DFT results

Within PBEsol ΔSCF on r²SCAN+rVV10 geometries, an O atom (in FeHO; bonded to H and Fe; accepting an H bond from O) of the adsorbed product of the step O-Fe(C5H5)* + H2O → O-Fe(OH)* + CpH (earlier: FeCp2 binds at O-H and loses Cp as CpH) on α-cristobalite SiO2(101) with 4.9 single silanols per nm² (coverage 0.61 per nm²) (remark: not checked against measurements; the product may have lower forms) is found to have a ΔE_B(O 1s) relative to O bound to 2 H in H2O(g) of -2.70 eV.
Within HSE06 ΔSCF on r²SCAN geometries, an O atom (of a hydroxyl; neighbours Ga at 1.90 Å (which has 4 O), Ga at 1.95 Å (5 O); H at 1.002 Å; 1.0 Å from the defect) at interstitial H (charge +1; as a hydroxyl; nearest metals Ga at 2.2 Å, Ga at 2.4 Å, Ga at 2.5 Å, In at 2.9 Å and Ga at 3.3 Å) in a-In-Ga-O (cation ratio In:Ga = 1:2) (remark: a learned potential made the glass; without the cell's charged background, about 0.2 eV higher per unit of positive charge) is found to have a core-electron binding energy shift ΔCEBE of O 1s from the O mean in the defect-free film of 1.48 eV.
Within r²SCAN ΔSCF on HSE06 geometries, an O atom (bonded to 4 Zr at 2.13 to 2.27 Å; 2.3 Å from the defect's centre; 4.2 Å into the amorphous ZrO2 from the interface) at an O vacancy (charge 0; 5.5 Å into the amorphous ZrO2 from the interface) in a stack of amorphous ZrO2 on amorphous Al2O3 (remark: atoms' shifts narrowly missed their lab check; one small model of the interface) is found to have an O 1s core-level shift with respect to the mean binding energy in the interior of a-ZrO2 without the defect of 0.18 eV.
Within r²SCAN ΔSCF on r²SCAN+rVV10 geometries, an O atom (bonded to 3 Al of the surface) of reacted RuO4 (split into O3Ru (on Al) and O (on Al)) on clean (111) surface of aluminum (θ = 0.91 nm⁻²) (remark: not checked against measurements; other products may be lower) is found to have a BE(O 1s) + Φ(adsorbate-free surface) − BE(O 1s, O bonded to Ru in RuO4 gas) of -4.14 eV, an O 1s BE shift, initial-state part (adsorbate-free surface WF added, reference: O bonded to Ru in gas-phase RuO4) of -2.12 eV and an electronic relaxation part of the work-function-corrected oxygen 1s XPS shift vs. O attached to Ru in RuO4 vapour (Φ of the adsorbate-free surface added) of -2.02 eV.